DFT (PBEsol) predicts that the (001) surface of MgF2 [Pa-3] (4.9 Å film) has a surface formation energy of 0.79 J/m².
DFT (PBE) gives a neutral Al antisite on the Ga site in ordered Al0.25Ga0.75As [Pm-3m] (32-atom simulation cell, with respect to the elemental phases) an energy of formation of -0.35 eV.
PET-OMAD-S (machine-learned potential) predicts that Cl1 N1 Os2 P2 [Pc] has an isotropic shear modulus μ (Hill approximation) of 123.0 GPa and an isotropic Young's modulus in the Voigt–Reuss–Hill (VRH) scheme of 306.0 GPa.
AM05 predicts that a (110)-oriented film of Cd1 La1 (approximately 11 Å thick, with Zn on the outermost Cd sites) has an electronic density of states near the Fermi level (within about 0.2 eV) of 1.056 states/eV per atom.
DFT (LDA) gives a 2D form of orthorhombic GeS [Pnma] (2-layer) a cleavage energy of 0.54 J/m².
DFT (PBEsol) predicts that a (110)-oriented film of Co1 Cr1 (roughly 9 Å in thickness, corresponding to a {100} face of the cubic parent) has an a of 3.455 Å, a length of lattice vector b of 3.491 Å, an average distance from each atom to its closest neighbor of 2.379 Å and a vertical distance between the top and bottom atoms of 6.753 Å.
DFT (PBEsol) predicts that Cd at the Ag position (next to 9 Ag and 3 Sn) in Ag2 Au1 Sn1 [P3m1] (x_Cd = 5.56%) has an a of 3.033 Å, a c lattice constant of 9.510 Å, an avg. dopant–NN distance (12 neighbors) of 3.040 Å and a change in cell volume per atom of 0.704 %.
DFT (PBEsol) gives ordered Hg0.5Zn0.5S [P3m1] a hole effective mass m_h* harmonically averaged over directions of 0.171 m_0, an isotropic shear modulus μ (Hill approximation) of 22.34 GPa, an isotropic Young's modulus in the Voigt–Reuss–Hill (VRH) scheme of 60.27 GPa, an elastic stiffness coefficient c11 of 91.03 GPa and an elastic stiffness coefficient c12 of 50.78 GPa.
DFT (PBEsol) gives Au1 Cu1 Sn2 (010) [Pnnm] (14.6 Å thick film) an electron work function of 4.37 eV.
non-SCC DFTB (tight binding) predicts that the (110) surface of stishovite (SiO2) [P42/mnm] (9.0 Å film) has a surface formation energy of 0.68 J/m². In experiments on SiO2 (phase not stated), the mean surface energy is 0.307 J/m² (silica).
WC gives a 2D form of Pt3 Se4 Te2 a valence band maximum below the vacuum level of 5.32 eV.
r²SCAN+D3(BJ) predicts that a neutral Te antisite on the Zn site (site 4 of 6) in S4 Se1 Te1 Zn6 [P3m1] (calculated in a cell of 36 atoms) has a calculated largest energy gap near the Fermi level of 0.716 eV and a calculated energy gap between occupied and unoccupied states of 0.716 eV.